Simulation summary

According to CHGNet 0.3.0 (machine-learned potential), Cu4AlInS6 in Cm (+1% uniaxial strain along [001]) has an energy relative to the unstrained cell of 0.230 meV/atom and a uniaxial stress, positive in tension of 0.405 GPa.

According to r2SCAN, Ti4AlN3 in P63/mmc (+2% biaxial strain in the (10-10) plane) has an energy relative to the unstrained cell of 12.19 meV/atom and a mean in-plane stress, positive in tension of 8.396 GPa.

According to rev-vdW-DF2, demicheleite-(Br) (BiSBr) in Pnma (+1.2% biaxial strain in the (010) plane) has an energy relative to the unstrained cell of 0.774 meV/atom and a mean in-plane stress, positive in tension of 0.444 GPa.

According to PBEsol, the strontium rhodium nickel phosphide Sr2Rh4NiP3 in P-4m2, tetragonal ((100) biaxial strain, ε∥ = +2%, ε⊥ = 0) (remark: doubtful) has an energy relative to the unstrained cell of 12.24 meV/atom.

According to rVV10, C3H9ClSi in P21/m (+5.4% shear strain between [001] and [010]) has an energy relative to the unstrained cell of 0.270 meV/atom and a shear stress of 0.175 GPa.

At the MACE-MPA-0 (machine-learned potential) level, MgBeSi2As4 in I-4, tetragonal (under biaxial strain of -1% in the (001) plane) shows an energy relative to the unstrained cell of 1.200 meV/atom and a mean in-plane stress, positive in tension of -0.885 GPa.

According to SevenNet-0 (machine-learned potential), In8As7Sb in P-4m2 (+2.4% biaxial strain in the (001) plane) has an energy relative to the unstrained cell of 5.569 meV/atom and a mean in-plane stress, positive in tension of 1.207 GPa.

According to PET-OMat-S (machine-learned potential), GaAl3P2As2 in Amm2 (-0.8% biaxial strain in the (010) plane) has an energy relative to the unstrained cell of 1.314 meV/atom and a mean in-plane stress, positive in tension of -1.217 GPa.

At the MACE-MPA-0 (machine-learned potential) level, the hafnium nickel germanide HfNi6Ge6 in P6/mmm, hexagonal ((0001) biaxial strain, ε∥ = +1.5%, ε⊥ = 0) shows an energy relative to the unstrained cell of 6.131 meV/atom and a mean in-plane stress, positive in tension of 4.562 GPa.

According to PET-OMat-S (machine-learned potential), LaGa6Al in P4/mmm (+3% uniaxial strain along [110], other dimensions held) has an energy relative to the unstrained cell of 4.117 meV/atom and a uniaxial stress, positive in tension of 2.082 GPa.

At the PET-MAD-S 1.6 (machine-learned potential) level, Zr4TiTaN6 in Amm2 (-2% biaxial strain in the (100) plane) shows an energy relative to the unstrained cell of 15.84 meV/atom and a mean in-plane stress, positive in tension of -11.65 GPa.

At the MACE-MPA-0 (machine-learned potential) level, monoclinic NbTe2 (under biaxial strain of +4.5% in the (010) plane) shows an energy relative to the unstrained cell of 20.28 meV/atom and a mean in-plane stress, positive in tension of 2.118 GPa.

According to r2SCAN, Sn3GeTe4 in P2/c (+3% uniaxial strain along [001]) has an energy relative to the unstrained cell of 4.312 meV/atom and a uniaxial stress, positive in tension of 1.402 GPa.

According to SevenNet-l3i5 (machine-learned potential), ordered Cd2PdGa0.5Al0.5 in P-6m2, hexagonal (under biaxial strain of -1.2% in the (0001) plane) has an energy relative to the unstrained cell of 2.612 meV/atom and a mean in-plane stress, positive in tension of -1.856 GPa.

According to r2SCAN, Si6CSn4Ge in P1, triclinic (under biaxial strain of -0.5% in the (010) plane) has an energy relative to the unstrained cell of 0.587 meV/atom and a mean in-plane stress, positive in tension of -0.861 GPa.

At the r2SCAN level, ordered Sn0.5Si6.5Pb in P-42m, tetragonal (under biaxial strain of +2.4% in the (001) plane) shows an energy relative to the unstrained cell of 10.99 meV/atom and a mean in-plane stress, positive in tension of 3.092 GPa.

According to PBEsol, Sn2Ge3Se5 in Immm (+1.5% biaxial strain in the (001) plane) has an energy relative to the unstrained cell of 3.778 meV/atom and a mean in-plane stress, positive in tension of 1.772 GPa.

According to SG4, In4BAs3Sb2 in Cm, monoclinic (under biaxial strain of -1% in the (001) plane) has an energy relative to the unstrained cell of 1.698 meV/atom and a mean in-plane stress, positive in tension of -0.985 GPa.

At the EAM (force field) level, NiPtAg4Cu10 in Pm (+1.5% uniaxial strain along [001]) shows an energy relative to the unstrained cell of 1.433 meV/atom and a uniaxial stress, positive in tension of 2.265 GPa.

At the PET-OMat-S (machine-learned potential) level, URuGa intermetallic in P-62m, hexagonal (uniaxially strained by +0.75% along [0001]) shows an energy relative to the unstrained cell of 0.385 meV/atom and a uniaxial stress, positive in tension of 0.932 GPa.

According to PET-OMAD-S (machine-learned potential), Ir2Cu3Al3 intermetallic in P3m1, trigonal ((0001) biaxial strain, ε∥ = +1.5%, ε⊥ = 0) has an energy relative to the unstrained cell of 7.162 meV/atom and a mean in-plane stress, positive in tension of 5.275 GPa.

According to r2SCAN, B7N3P3As in Imm2, orthorhombic (uniaxially strained by +1.6% along [001]) has an energy relative to the unstrained cell of 2.974 meV/atom and a uniaxial stress, positive in tension of 6.654 GPa.

At the r2SCAN level, rhombohedral Bi in R-3m, rhombohedral (uniaxially strained by +0.75% along [11-20]) shows an energy relative to the unstrained cell of 0.274 meV/atom and a uniaxial stress, positive in tension of 0.334 GPa.

At the r2SCAN level, the calcium tin oxide CaSnO3 in R-3, rhombohedral ((0001) biaxial strain, ε∥ = -4.5%, ε⊥ = 0) shows an energy relative to the unstrained cell of 73.45 meV/atom and a mean in-plane stress, positive in tension of -20.80 GPa.